Simulation summary

SiCl2I adsorbed on Si-terminated PtSi(011) (axes b < a < c) | RPBE//rev-vdW-DF2 (remark: the same calculation in rev-vdW-DF2 missed its lab check) | formation energy (against HCl(g), SiH4(g), HI(g) and H2(g)) -2.50 eV
W(CH3C(CH2)(CH3)N)((CH3)3CN)(ads) → W((CH3)3CN)(ads) + CH3C(CH2)(CH3)N(ads) on W(110) | optB88-vdW//rev-vdW-DF2 (remark: this method puts whole depositions too far uphill; a ligand is bound by another atom than usual; a bond is so stretched that an adsorbate may be little more than its pieces) | reaction energy (each species adsorbed separately) -0.17 eV
isolated Mo adatom on Cu(111) under 1.5% biaxial compressive strain | r2SCAN+rVV10 | distance to the nearest Cu atom (at the easiest hop's saddle) 2.53 Å | height above the clean surface's outermost atom (at the easiest hop's saddle) 2.09 Å | Bader charge (at the easiest hop's saddle) 0.42 e | magnitude of its Hirshfeld spin moment (at the easiest hop's saddle) 4.27 μB
one H2 molecule on free-standing monolayer 1H-MoS2 with one Mo vacancy | rev-vdW-DF2 on r2SCAN+rVV10 geometries (remark: r2SCAN+rVV10 missed its lab check on the few such cases measured; the molecule can also react with the sheet) | adsorption energy (in its physisorption well, negative if bound) -0.045 eV
gas-phase reaction As(OEt)3 → As(OH)(OEt)2 + C2H4 | ωB97M-V//PBE0-D3(BJ) in PySCF (remark: not checked against measurements) | reaction enthalpy at 298 K 54.2 kJ/mol
the intermediate in the aqueous cleavage of the Ge-Ge bond of GeH2(OH)-GeH3 (a cluster model of germanium) by water, 3 further explicit waters, in pure water, direct path with no adduct; at this point: with the bond broken and a new group on the center | ωB97M-V/SMD//B3LYP-D4 | intrinsic atomic orbital charge on the central Ge 1.18 e | intrinsic atomic orbital charge on the leaving Ge -0.36 e
α-quartz silica, Fe interstitial, charge +2, spin 2, about C1 symmetry, nucleus: Si with 4 O at 1.58 to 1.67 Å, 2.85 Å from the atom with the most spin, mean of 2 alike | hybrid DFT (HSE06) | net spin on the atom (in its Voronoi cell) 0.001 electrons
gas-phase reaction Sc(acac)3 → Sc(CH3C(O)CHC(CH2)O)(acac) + Hacac, Hacac: acetylacetone (enol), acac: acetylacetonate | r2SCAN-D4//PBE0-D3(BJ) (remark: not checked against measurements) | reaction enthalpy at 298 K 282.0 kJ/mol